Within HSE06, Y on Al's site next to a vacancy of O in alpha-Al2O3 in R-3c (net spin 0 μB at charge 0 and 1 μB at charge -1) (remark: such barriers missed their lab check, and real ones can be far lower) is found to have a classical barrier to electron trapping by the defect in charge state 0, from configuration-coordinate curves of 0.00 eV and a Marcus barrier for electron capture in charge state 0 of 0.00 eV.
The band of the umbrella of CH3 bonded to Si (3 modes per cell) at the reacting site before the step O-SiMe3* + ZrCp(NMe2)3 → O-Zr(C5H5)(NMe2)2* + SiMe3(NMe2) (earlier: SiMe3(NMe2) binds at O-H and loses NMe2 as HNMe2) on Q³ α-cristobalite SiO₂(101) surface (4.9 SiOH nm⁻²) (computational cell 1.6 nm² in area) was studied in r2SCAN+rVV10 (remark: not checked against measurements), where its infrared band strength per cell for out-of-plane polarisation equals 19 km/mol.
The Ta_Hf–Sc_Hf pair in hafnia (HfO₂) in Pca2₁, orthorhombic (charge -1, spin 1/2, about C1 symmetry, nucleus: Hf with 7 O at 2.04 to 2.23 Å, 3.45 Å from the atom with the most spin) was studied in PBEsol on HSE06 geometries (remark: hardly checked against measurements for such a metal; the electron may be partly the host's own; the isotropic part lacks core polarization), where its isotropic component of the ¹⁷⁷Hf hyperfine tensor equals 20.7 MHz and its dipolar ¹⁷⁷Hf hyperfine coupling constant T (A∥ = a_iso + 2T) equals -0.44 MHz.
Within r2SCAN+rVV10, the reaction Si3H8(g) → Si3H7* + H* (dissociative adsorption) at facing atoms of two dimer rows (bare Si and bare Si) on clean Si(001)-2×1 (2.36 nm² cell) (remark: not checked against measurements) is found to have an energy of adsorption before reaction, with negative values for bound states of -0.75 eV and an E_rxn (product vs. separated reactants) of -2.34 eV.
Within rev-vdW-DF2, Ru(tmm)(CO)3 adsorbed on Ru(10-15) precovered with 8.9 O per nm² (1.69 nm² cell, tmm: trimethylenemethane) (remark: the layer rearranges into a higher form than its reference, and a lower one may exist; an adsorbed state may be short-lived; the layer has a lower arrangement that the search missed; the search may have missed a lower arrangement of the layer) is found to have an adsorbate net charge from Bader charge analysis of -0.54 e, an adsorption-induced work function change of 0.04 eV and an upper end of the adsorbate's harmonic vibrational spectrum of 3118 1/cm.
Within optB86b-vdW on r2SCAN geometries, Pt_N in vanadium nitride (VN) in P6̄m2, hexagonal (remark: not checked against measurements; may not be converged with the cell's size) is found to have a dissolution energy of Pt with bulk Pt and N₂ as reference states of 9.89 eV.